compound  system  functional  remark  result
reaction Ru(EtCp)(dmpd)* → Ru(cyclo[C(CHCH3)CHCHCHCH])(dmpd)* + H* on Ru(10-11)  dmpd: 2,4-dimethylpentadienyl  harmonic transition-state theory on RPBE//rev-vdW-DF2  -  log10 of the probability of reaction per surface impingement from the gas at 300 °C -12.9
decomposition of N$_{2}$H$_{4}$* to NH$_{2}$NH* + H* on the (110) surface of molybdenum precovered with ethylbenzene at 1.1 molecules per square nanometer  1.75 nm² cell, PhEt: ethylbenzene  harmonic transition-state theory on optB88-vdW//rev-vdW-DF2  the same calculation in rev-vdW-DF2 missed its lab check on clean surfaces' barriers; any barrier to entering the layer is left out  log10(s$_{r}$) at 300 °C, with s$_{r}$ the reactive sticking coefficient without blocking by the layer 0.0
the reaction BH3* → BH2* + H* on Rh(111) precovered with 4.0 Cl per nm²  1.01 nm² cell  harmonic transition-state theory on optB88-vdW//rev-vdW-DF2  the same calculation in rev-vdW-DF2 missed its lab check on clean surfaces' barriers; any barrier to entering the layer is left out  log10(s$_{r}$) at 300 °C, with s$_{r}$ the reactive sticking coefficient without blocking by the layer 0.0